rhombohedral Cl6MoNi in R-3, no. 148 by WC → density of states within about 0.2 eV of the Fermi level 0.482 states/eV per atom, largest spin moment on one atom 1.290 μB
Mg2AlSi2 in Immm, -1.6% uniaxial strain along [010] by HSE06 → density of states within about 0.2 eV of the Fermi level 0.285 states/eV per atom, energy relative to the unstrained cell 2.261 meV/atom, uniaxial stress, positive in tension -2.681 GPa
monoclinic Ge4Lu3Sc in Cm, no. 8, ε_biax = -1% in the (010) plane by rev-vdW-DF2 (remark: doubtful: the average over energy may be far from the value at the Fermi level itself, and can even change the other way) → density of states within about 0.2 eV of the Fermi level 0.465 states/eV per atom
tetragonal LaLi6Sc in P4/mmm, no. 123, at the lattice parameters of Mg6LaSc by r2SCAN → density of states within about 0.2 eV of the Fermi level 1.274 states/eV per atom
tetragonal Cd2SeSn2Te3 in I4/mmm, no. 139, at the lattice parameters of Sn2Ge2SeTe3 by r2SCAN → density of states within about 0.2 eV of the Fermi level 0.196 states/eV per atom
monoclinic C3Cr2Lu2 in C2/m, no. 12, ε_biax = -0.8% in the (100) plane by r2SCAN (remark: doubtful: the average over energy may be far from the value at the Fermi level itself, and can even change the other way) → density of states within about 0.2 eV of the Fermi level 0.536 states/eV per atom
trigonal Al2C2Cr3Mo in P3m1, no. 156, biaxially strained by +1% in the (10-10) plane, cell otherwise fixed by vdW-DF-C09 → density of states within about 0.2 eV of the Fermi level 0.787 states/eV per atom
Cr2N in P42/mnm by LDA → density of states within about 0.2 eV of the Fermi level 1.211 states/eV per atom
Ti2Ag5 in I4/mmm, -1.5% uniaxial strain along [100] by PBEsol → density of states within about 0.2 eV of the Fermi level 0.441 states/eV per atom, energy relative to the unstrained cell 1.537 meV/atom, uniaxial stress, positive in tension -1.847 GPa
rhombohedral In2MgSe6Si in R-3, no. 148, at the lattice parameters of MgLa2SiSe6 by vdW-DF-cx → density of states within about 0.2 eV of the Fermi level 0.182 states/eV per atom
hexagonal Ag5Si in P-62m, no. 189 by r2SCAN → density of states within about 0.2 eV of the Fermi level 0.340 states/eV per atom
hexagonal GaGeTa2 in P6_3/mmc, no. 194 by vdW-DF-C09 → density of states within about 0.2 eV of the Fermi level 0.558 states/eV per atom
monoclinic Ge2Nb2Si4W in C2/m, no. 12, [001] axis strained uniaxially by +2% by LAK → density of states within about 0.2 eV of the Fermi level 0.254 states/eV per atom
orthorhombic Au5Cr in Cmmm, no. 65 by PBEsol → density of states within about 0.2 eV of the Fermi level 0.434 states/eV per atom, spin polarisation near the Fermi level 5.84 %, largest spin moment on one atom 3.370 μB
cubic AgAlPtRh in F-43m, no. 216, at p = 10 GPa by HSE06 → density of states within about 0.2 eV of the Fermi level 0.371 states/eV per atom, mean Fermi velocity 6.774 10⁵ m/s
Pt2Co2GeSi3 in Pm, +3.6% shear strain between [001] and [010] by r2SCAN → density of states within about 0.2 eV of the Fermi level 0.204 states/eV per atom, energy relative to the unstrained cell 6.523 meV/atom, shear stress 4.252 GPa